Calculated properties

At the r²SCAN+rVV10 level, Tm2(C2O4)3·6H2O [P-1] shows a 2p orbital population per O atom (occupied states) of 4.8 and an O 2p-band center vs. VBM (occupied states) of -3.38 eV.
According to r²SCAN+rVV10, Ge2IBr3 [C2/m] has a 4s orbital population per Ge atom (occupied states) of 2.0, a Ge 4s-band center vs. VBM (occupied states) of -6.29 eV, a 4p orbital population per Ge atom (occupied states) of 1.7, a 5p orbital population per I atom (occupied states) of 5.1, an I 5p-band center vs. VBM (occupied states) of -1.98 eV and a 4p orbital population per Br atom (occupied states) of 5.3.
At the r2SCAN level, Ca3Pt2Au [P4/mmm] shows a 5d orbital population per Pt atom (occupied states) of 9.5, a mean energy of the filled platinum 5d states measured from the Fermi level of -2.79 eV, a 5d orbital population per Au atom (occupied states) of 9.9 and a mean energy of the filled gold 5d states measured from the Fermi level of -4.77 eV.
According to r2SCAN, YZrFe2Ge2C [Cm] has a 4d orbital population per Y atom (occupied states) of 2.2, a 4d orbital population per Zr atom (occupied states) of 3.0, a mean energy of the filled zirconium 4d states measured from the Fermi level of -2.71 eV, a 3d orbital population per Fe atom (occupied states) of 6.7, a mean energy of the filled iron 3d states measured from the Fermi level of -3.01 eV and a 4s orbital population per Ge atom (occupied states) of 1.4.
According to r2SCAN, Hf2Nb2Pd [I4/mmm] has a 5d orbital population per Hf atom (occupied states) of 2.9, a mean energy of the filled hafnium 5d states measured from the Fermi level of -1.96 eV, a 4d orbital population per Nb atom (occupied states) of 4.3, a mean energy of the filled niobium 4d states measured from the Fermi level of -1.58 eV, a 4d orbital population per Pd atom (occupied states) of 9.2 and a mean energy of the filled palladium 4d states measured from the Fermi level of -3.92 eV.
At the r2SCAN level, La2FePtSi4 [Amm2] shows a 5d orbital population per La atom (occupied states) of 2.3, a mean energy of the filled lanthanum 5d states measured from the Fermi level of -2.64 eV, a 4f orbital population per La atom (occupied states) of 0.2, a mean energy of the filled lanthanum 4f states measured from the Fermi level of -1.98 eV, a 3d orbital population per Fe atom (occupied states) of 6.8 and a mean energy of the filled iron 3d states measured from the Fermi level of -2.12 eV.
According to r²SCAN+U, BaNiF4 [Cmc21] has a 5p orbital population per Ba atom (occupied states) of 5.9, a Ba 5p-band center vs. VBM (occupied states) of -9.55 eV, a 3d orbital population per Ni atom (occupied states) of 8.1, a Ni 3d-band center vs. VBM (occupied states) of -1.62 eV, a 2p orbital population per F atom (occupied states) of 5.8 and a F 2p-band center vs. VBM (occupied states) of -2.58 eV.
According to r2SCAN, Sc2CuIn [Fm-3m] has a 3d orbital population per Sc atom (occupied states) of 1.8, a mean energy of the filled scandium 3d states measured from the Fermi level of -1.77 eV, a 3d orbital population per Cu atom (occupied states) of 9.7, a mean energy of the filled copper 3d states measured from the Fermi level of -3.01 eV, a 5s orbital population per In atom (occupied states) of 1.3 and a mean energy of the filled indium 5s states measured from the Fermi level of -6.16 eV.
According to r2SCAN, CaPdAl9 [P63/mmc] has a 4d orbital population per Pd atom (occupied states) of 9.3, a mean energy of the filled palladium 4d states measured from the Fermi level of -5.09 eV, a 3p orbital population per Al atom (occupied states) of 2.2 and a mean energy of the filled aluminum 3p states measured from the Fermi level of -3.81 eV.
According to r2SCAN, Zr2Pd3Au [P4mm] has a 4d orbital population per Zr atom (occupied states) of 2.9, a mean energy of the filled zirconium 4d states measured from the Fermi level of -2.61 eV, a 4d orbital population per Pd atom (occupied states) of 9.2, a mean energy of the filled palladium 4d states measured from the Fermi level of -3.19 eV, a 5d orbital population per Au atom (occupied states) of 9.5 and a mean energy of the filled gold 5d states measured from the Fermi level of -5.17 eV.
According to r2SCAN, CaYAsS [R3m] has a 4d orbital population per Y atom (occupied states) of 1.8, a 4s orbital population per As atom (occupied states) of 1.6, an As 4s-band center vs. VBM (occupied states) of -9.65 eV, a 4p orbital population per As atom (occupied states) of 4.4, an As 4p-band center vs. VBM (occupied states) of -1.43 eV and a 3p orbital population per S atom (occupied states) of 5.1.
According to r2SCAN, K4Na2Pd(HIO6)2·8H2O [P-1] has a 5p orbital population per I atom (occupied states) of 1.5, an I 5p-band center vs. VBM (occupied states) of -6.82 eV, a 2p orbital population per O atom (occupied states) of 5.0 and an O 2p-band center vs. VBM (occupied states) of -3.76 eV.
According to r2SCAN, Ca2MgZn5 [Cmcm] has a 3d orbital population per Zn atom (occupied states) of 10 and a mean energy of the filled zinc 3d states measured from the Fermi level of -7.39 eV.
At the r2SCAN level, Y2CuAu [Amm2] shows a 4d orbital population per Y atom (occupied states) of 2.1, a mean energy of the filled yttrium 4d states measured from the Fermi level of -2.10 eV, a 3d orbital population per Cu atom (occupied states) of 9.7, a mean energy of the filled copper 3d states measured from the Fermi level of -3.19 eV, a 5d orbital population per Au atom (occupied states) of 9.5 and a mean energy of the filled gold 5d states measured from the Fermi level of -5.45 eV.
According to r²SCAN+rVV10, TlSeS [C2] has a 6s orbital population per Tl atom (occupied states) of 1.8, a Tl 6s-band center vs. VBM (occupied states) of -4.87 eV, a 6p orbital population per Tl atom (occupied states) of 1.0, a 4p orbital population per Se atom (occupied states) of 4.2, a Se 4p-band center vs. VBM (occupied states) of -2.44 eV and a 3p orbital population per S atom (occupied states) of 4.2.
At the r²SCAN+rVV10 level, C11H24N2O4 [P1] shows a 2p orbital population per C atom (occupied states) of 2.8, a C 2p-band center vs. VBM (occupied states) of -4.20 eV, a 1s orbital population per H atom (occupied states) of 0.7, a H 1s-band center vs. VBM (occupied states) of -4.92 eV, a 2p orbital population per O atom (occupied states) of 4.7 and an O 2p-band center vs. VBM (occupied states) of -2.42 eV.